Q: What does r2SCAN+D3(BJ) give for Ti4ZrTe10 (P-3m1)?
A: The ΔE_f is -0.9 eV/atom.